WC gives the strontium rhodium iridium germanide SrRhIrGe<sub>2</sub> [I-4m2, #119] a computed bandgap energy of 0.00 eV.